Computed values

compound & system & method & remark & result \\
\hline
amorphous SiO2 with 4.1 F per nm² & etch step (*O)2SiF2 + HF(g) + NH3(g) → (*O)SiF3 + *OH + NH3(g) (HF breaking the Si-O back bond, with NH3 as the proton's relay), at the Si that starts bonded to F at 1.56, F at 1.58, O at 1.60 and O at 1.61 Å, whose 1.61 Å bond breaks, 1.45 nm² cell & HSE06-D3(BJ)//r²SCAN+rVV10 & r2SCAN+rVV10 missed its lab check on barriers; a barrierless path may exist; a higher saddle may lie on the way; one patch of a glass that a learned potential made; one site of one small amorphous model; the saddle covers only a later part of the step; the surface is metastable, as it has a lower form & ETS (relative to separated reactants) -0.97 eV \\
amorphous-phase InGaZnO₄ & Ga atom (neighbours O at 1.85, 1.86 and 1.87 Å; nearest metal Zn at 2.87 Å; 3.91 Å from the defect) with the most spin in its sphere at an O vacancy (charge +1; the missing O was bonded to 2 Ga and 1 Zn; nearest metals Ga at 2.3 Å, Zn at 2.7 Å, Ga at 3.2 Å, Ga at 3.3 Å and Zn at 3.5 Å) & LAK on r²SCAN geometries & not checked against measurements; a learned potential made the glass; the isotropic part lacks core polarization; this form is never the stable one in HSE06 & isotropic hyperfine coupling a_iso of gallium-69 1339 MHz; ⁶⁹Ga hyperfine tensor principal component with the smallest absolute value 1272 MHz; principal value of A(⁶⁹Ga) with the second-largest magnitude 1273 MHz; largest-magnitude principal component of the gallium-69 hyperfine interaction 1472 MHz \\